Simulation summary

Within HSE06, TiVPd8 (P4/m) is found to have a calculated band gap of 0.0 eV.
hexagonal ScAl$_2$N$_3$ (P-6m2, no. 187) (-1.5% uniaxial strain along [1-100]) was studied in DSH, where its calculated band gap equals 4.1 eV.
orthorhombic Ba$_2$HfOS$_3$ (Immm, no. 71) was studied in AM05, where its calculated band gap equals 1.6 eV.
tetragonal Sr$_2$HfSe$_4$ (I4/mmm, no. 139) was studied in HSE06, where its calculated band gap equals 0.9 eV.